First-principles data

1. TiO2(101) (anatase, clean surface), ordered monolayer of the sulfonic acid C4H10O3S (R-SO3H → RSO3* + H*, R = butyl, H* on a surface anion), molecular coverage 2.58 nm⁻², 1 per periodic cell: r2SCAN+rVV10 on rev-vdW-DF2 geometries (remark: this kind of calculation missed its lab check; such changes were mostly too negative) Φ_coated − Φ_uncoated (step in E_vac at zero band bending) -0.14 eV
2. Co(0001) (clean surface), ordered monolayer of the thiol C4H10S (R-SH → RS* + ½ H2, R = butyl), molecular coverage 5.44 nm⁻², 2 per periodic cell: rev-vdW-DF2 (remark: this kind of calculation missed its lab check; such changes were mostly too negative) work-function modification Δϕ due to the coating -1.67 eV
3. bare wurtzite ZnO(10-10), ordered monolayer of the thiol C4H10S (R-SH → RS* + H*, R = butyl, H* on a surface anion), molecular coverage 4.47 nm⁻², 3 per periodic cell: r2SCAN+rVV10 on rev-vdW-DF2 geometries (remark: this kind of calculation missed its lab check; such changes were mostly too negative) Φ_coated − Φ_uncoated (step in E_vac at zero band bending) -0.63 eV
4. bare TiN(100), ordered monolayer of the phosphonic acid C12H27O3P (R-PO(OH)2 → RPO3H* + ½ H2, R = dodecyl), 3.2 molecules per nm², 2 per cell: BEEF-vdW on rev-vdW-DF2 geometries (remark: this kind of calculation missed its lab check; such changes were mostly too negative) work-function modification Δϕ due to the coating 0.44 eV
5. pristine m-HfO2(001), ordered monolayer of the phosphonic acid C10H6F17O3P (R-PO(OH)2 → RPO3H* + H*, R = 1H,1H,2H,2H-perfluorodecyl, H* on a surface anion), molecular coverage 2.53 nm⁻², 2 per periodic cell: optB88-vdW on rev-vdW-DF2 geometries (remark: this kind of calculation missed its lab check; such changes were mostly too negative; protons moved, so the layer isn't quite the equation's product; includes a rearrangement of the surface) Φ_coated − Φ_uncoated (step in E_vac at zero band bending) -0.64 eV
6. pristine m-ZrO2(-111), ordered monolayer of the phosphonic acid C2H7O3P (R-PO(OH)2 → RPO3H* + H*, R = ethyl, H* on a surface anion), molecular coverage 4.51 nm⁻², 2 per periodic cell: optB88-vdW on rev-vdW-DF2 geometries (remark: this kind of calculation missed its lab check; such changes were mostly too negative; a proton has passed between the heads, so the equation gives their average form) Φ_coated − Φ_uncoated (step in E_vac at zero band bending) -1.13 eV
7. W(110) (clean surface), ordered monolayer of the carboxylic acid C11H5F17O2 (R-COOH → RCOO* + ½ H2, R = 1H,1H,2H,2H-perfluorodecyl), molecular coverage 2.36 nm⁻², 1 per periodic cell: optB88-vdW on rev-vdW-DF2 geometries (remark: this kind of calculation missed its lab check; such changes were mostly too negative; noisy by about 0.05 eV) work-function modification Δϕ due to the coating -1.35 eV
8. Mo(110) (clean surface), ordered monolayer of the alcohol C18H38O (R-OH → RO* + ½ H2, R = octadecyl), molecular coverage 4.77 nm⁻², 1 per periodic cell: BEEF-vdW on rev-vdW-DF2 geometries (remark: this kind of calculation missed its lab check; such changes were mostly too negative) work-function modification Δϕ due to the coating -2.01 eV
9. bare Cu(111), ordered monolayer of the carboxylic acid C3H6O2 (R-COOH → RCOO* + ½ H2, R = ethyl), 3.64 molecules per nm², 1 per cell: rev-vdW-DF2 (remark: this kind of calculation missed its lab check; such changes were mostly too negative) work-function modification Δϕ due to the coating -1.01 eV
10. pristine m-WO3(001), ordered monolayer of the amine C12H27N (R-NH2 → RNH2*, R = dodecyl), molecular coverage 1.84 nm⁻², 1 per periodic cell: rev-vdW-DF2 (remark: this kind of calculation missed its lab check; such changes were mostly too negative) Φ_coated − Φ_uncoated (step in E_vac at zero band bending) -1.28 eV
11. pristine (0001) face of the α polymorph of Al2O3, ordered monolayer of the carboxylic acid C11H5F17O2 (R-COOH → RCOO* + H*, R = 1H,1H,2H,2H-perfluorodecyl, H* on a surface anion), molecular coverage 2.04 nm⁻², 2 per periodic cell: r2SCAN+rVV10 on rev-vdW-DF2 geometries (remark: this kind of calculation missed its lab check; such changes were mostly too negative; a surface atom has sunk, which raises the work function, and another form may be as low) Φ_coated − Φ_uncoated (step in E_vac at zero band bending) 0.33 eV
12. α-cristobalite SiO2(101) (4.9 single silanols/nm²), ordered monolayer of the aminosilane C16H21NSi (O-H* + R-SiMe2(NMe2) → O-SiMe2R* + HNMe2, R = biphenyl-4-yl), molecular coverage 2.45 nm⁻², 2 per periodic cell: r2SCAN+rVV10 on rev-vdW-DF2 geometries (remark: this kind of calculation missed its lab check; such changes were mostly too negative) Φ_coated − Φ_uncoated (step in E_vac at zero band bending) -0.68 eV
13. clean Cu2O(111) surface, ordered monolayer of the carboxylic acid C12H24O2 (R-COOH → RCOO* + H*, R = undecyl, H* on a surface anion), molecular coverage 4.84 nm⁻², 3 per periodic cell: BEEF-vdW on rev-vdW-DF2 geometries (remark: this kind of calculation missed its lab check; such changes were mostly too negative; a non-stoichiometric surface may be more stable; not every molecule is bonded to the surface; protons moved, so the layer isn't quite the equation's product; includes a rearrangement of the surface) Φ_coated − Φ_uncoated (step in E_vac at zero band bending) -1.33 eV
14. Ta(110) (clean surface), ordered monolayer of the phosphonic acid C8H19O3P (R-PO(OH)2 → RPO3H* + ½ H2, R = octyl), molecular coverage 4.35 nm⁻², 1 per periodic cell: BEEF-vdW on rev-vdW-DF2 geometries (remark: this kind of calculation missed its lab check; such changes were mostly too negative) work-function modification Δϕ due to the coating -2.40 eV
15. Ru(0001) (clean surface), ordered monolayer of the sulfonic acid C18H38O3S (R-SO3H → RSO3* + ½ H2, R = octadecyl), molecular coverage 3.97 nm⁻², 1 per periodic cell: BEEF-vdW on rev-vdW-DF2 geometries (remark: this kind of calculation missed its lab check; such changes were mostly too negative) work-function modification Δϕ due to the coating -2.68 eV